{"formula": "Rb2KCl3", "sg": "P-3m1, trigonal", "xc": "r2SCAN+D3(BJ)", "remark": "doubtful: it includes the strain energy of another functional's geometry", "ΔE_f [eV atom⁻¹]": -2.29}